[PET-MAD, harmonic, on a structure that the potential relaxed and DFT didn't] AlCu₃P₂ (Pmm2, orthorhombic): lowest Γ-point optical phonon frequency from a machine-learned potential (negative if imaginary) = 14 cm⁻¹, ω_max(Γ) (MLIP, no LO-TO splitting) = 496 cm⁻¹, MLIP-predicted frequency of the softest cell-doubling mode (negative for an unstable mode) = 7 cm⁻¹, largest imaginary phonon frequency from a machine-learning potential (given as negative, 0 if none) = 0 cm⁻¹, highest phonon wavenumber calculated with a machine-learning force field = 496 cm⁻¹, average phonon frequency from a machine-learning interatomic potential = 219 cm⁻¹
[r2SCAN+rVV10] LaHf3As4 (P-6m2): net magnetization = 0.00 μB per atom